Calculations on the reaction Ru(tmm)(CO)3 → Ru(tmm)(CO)2* + CO* (Ru(tmm)(CO)3 = tricarbonyl(trimethylenemethane)ruthenium) at a full inhibitor layer of 1-octanethiol (bound by OctSH → C8H17S* + ½ H2; 6.1 per nm²) on bare Cu(111) slab (1.48 nm² slab cell, gas phase at 10 Pa) with transition-state theory on optB88-vdW//r²SCAN+rVV10 (remark: not checked against measurements; a surface atom is drawn up, over an unknown barrier; an inhibitor lifts off the surface, over an unknown barrier; from a constrained structure, not a true saddle; includes a rearrangement of the surface; the final products' energy is unknown; the inhibitors move aside, over an unknown barrier; with estimated vibrations) yield a log10 of the net rate per site in s⁻¹, ignoring competing reactions (150 °C) of -54.9, a log10 of the net rate per site in s⁻¹, ignoring competing reactions (250 °C) of -44.6 and a log10 of the net rate per site in s⁻¹, ignoring competing reactions (350 °C) of -37.6.